Crystal & Symmetry & Case & Theory & Calculated lowest direct bandgap [eV] \\
\hline
ordered Zn$_{2}$AsI$_{0.5}$Br$_{0.5}$ & I$\bar{4}$ & -0.8% equibiaxial strain in (100) & DFT-LDA & 1.119 \\